## bare Co(0001) slab, surface Co atom (bonded to 9 Co, and to O of the adsorbate; 0.1 Å above the adsorbate-free surface's top heavy atom; one of 3 alike) beside the adsorbed product of the step MoO2Cl2 → MoO2Cl* + Cl*, adsorbed at a surface density of 1.19 × 10¹⁴ per cm²
r²SCAN ΔSCF on r²SCAN+rVV10 geometries results
remark: its lab check passed, but had no case like this; its calibration, in a metal, may not carry over; the product may have lower forms; about the mean of a spin-split line
binding energy of the Co 2p3/2 photoemission line (zero at the Fermi level, calibrated using one measured line): 778.32 eV